{"formula": "Fe₂Pt₃Co₇", "sg": "C2/m, no. 12", "xc": "r2SCAN", "average distance from the Co site to its 12 nearest neighbors [Å]": 2.594}
{"formula": "YGaAl₂N₄", "sg": "C2/m, no. 12", "xc": "HSE06", "me* [m₀]": 0.45}
{"formula": "AgCo2AlTe4", "sg": "I-42m", "xc": "HSE06", "remark": "not the ground state; doubtful: it relaxed to a cell whose proportions differ from the given one's by over 8%", "calculated bandgap [eV]": 0.00}
{"formula": "C16H24I4CuN2", "sg": "C2", "xc": "HSE06+D3", "density ρ [g/cm^3]": 2.303, "average distance from each atom to its closest neighbor [Å]": 1.250, "length of lattice vector a [Å]": 10.81, "unit-cell edge length b [Å]": 7.655, "lattice constant c [Å]": 14.27, "∠(a, c) of the conventional cell [°]": 94.73}
{"formula": "In₃Ga₄AlAs₈", "sg": "Pm, no. 6", "case": "+2% equibiaxial strain in (010)", "xc": "PET-OMat-S (machine-learned potential)", "E(ε) − E(0) [meV per atom]": 7.261, "average in-plane stress (tensile positive) [GPa]": 2.189}
{"formula": "tetragonal cesium lead bromide", "case": "[100] axis strained uniaxially by -1%", "xc": "r2SCANh", "calculated bandgap [eV]": 2.70}
{"formula": "TaNbPd4", "sg": "Cmmm", "case": "+1% biaxial strain in the (001) plane", "xc": "PBEsol", "density of states within about 0.2 eV of the Fermi energy [states/eV per atom]": 0.631, "E(ε) − E(0) [meV per atom]": 4.272, "average in-plane stress (tensile positive) [GPa]": 4.249}
{"formula": "Ba₃GeAlSn₂", "sg": "Imm2, no. 44", "xc": "PET-OMat-S (machine-learned potential)", "cell volume per atom [Å3/atom]": 35.6}